formula	symmetry	case	theory	out-of-plane strain normal to (001) [%]
TaNbAl6	P4/mmm, No. 123	-0.5% biaxial strain in the (001) plane	PBEsol	0.191
MgScS2I	I-4m2, No. 119	+0.75% biaxial strain in the (001) plane	r2SCAN	-0.803